First-principles data

We ran fully quasi-harmonic phonons in HSE06 (with r2SCAN's k-mesh correction) on MgCd2ZnSe4 [I-4] and found that its directionally averaged coefficient of linear thermal expansion at 300 K from HSE06 within the full quasiharmonic approximation is 6.7 10⁻⁶/K.

We ran G0W0 with spin-orbit coupling on ZnRe2O8 [P-3m1] and found that its calculated band gap is 6.79 eV.

We ran r2SCAN+rVV10 on Ba3Y2O6 [I4/mmm] and found that its calculated band gap is 2.96 eV.

We ran r2SCAN on Ba2CoF6 [I4/mmm] and found that its heat of formation is -3.54 eV atom⁻¹.

When N on O's site in wurtzite ZnO [P63mc] is calculated with r2SCAN, against HSE06's band edges, the depth of the donor charge transition level from the CBM is 1.71 eV, the deepest defect level measured from the nearest band edge is 0.96 eV and the depth of the impurity acceptor level above the top of the valence band is 1.57 eV.

When NaSmSe2 [R-3m] is calculated with HSE06 (remark: 4f levels left out), the calculated band gap is 2.54 eV.

When Ba2Ga6O11 [Pnnm] (start: r²SCAN) is calculated with G0W0 from r2SCAN, the minimum over k of E_c(k) − E_v(k) in r2SCAN-based G0W0 is 5.40 eV and the ΔE_g (direct minus fundamental, G0W0 from r²SCAN) is 0.11 eV.

When RbLiCeO3 [Cmcm] is calculated with HSE06, the calculated band gap is 4.25 eV.

When a (013) slab of NbNiAl [Amm2] is calculated with r2SCAN, the surface energy per unit area is 2.45 J/m².

We ran r2SCAN on an interstitial S atom in Sr4Pd5Zn3 [P-6m2] (remark: with one Zn atom pushed out of its site) and found that its ΔV on adding one S atom is 25.6 Å^3.

When TlHfF5 [P21/c] is calculated with HSE06, the calculated band gap is 5.90 eV.

When AgSn2Se3 [C2/m] is calculated with r2SCAN+rVV10, the calculated band gap is 0.00 eV.

We ran r2SCAN on PbSb2O6-type CaSb2O6 [P-31m] and found that its elongation of the equilibrium crystal habit is 1, its particle flatness (Wulff model) is 1.43, its dominant facet family's share of the equilibrium crystal shape (ECS) area is 84 %, its area-averaged γ of the equilibrium crystal shape (ECS) is 1.06 J/m², its formation energy ΔE_f for a 5 nm crystallite is -1.952 eV atom⁻¹ and its Wulff shape sphericity Ψ is 0.89.

When NaInS2 [Pna21] is calculated with DD-r2SCANH with spin-orbit coupling, the calculated band gap is 4.03 eV. When NaInS2 (R-3m) is measured, the band gap is 2.3 eV.

We ran r2SCAN on a (001) slab of Ta2NbSe2S4 [Cm] and found that its r2SCAN molecular adsorption energy of NH3 is -0.07 eV.

We ran LDA on Ca4Ag3Zn [Pmm2] (compare: elements) and found that its V_LDA is 24.33 A^3/atom and its E_form calculated within the LDA is -0.318 eV atom⁻¹.